Simulation summary

## ZnSnSb2 (zinc tin antimonide) (I-42d), (110) slab, 8.8 Å slab
SCAN results
remark: doubtful: it includes the strain energy of another functional's geometry
surface energy per unit area: 0.56 J m-2

## (010) GeSi2N4 surface (P21/m), 5.9 Å slab
PET-OMAD-S (machine-learned potential) results
surface energy per unit area: 2.47 J m-2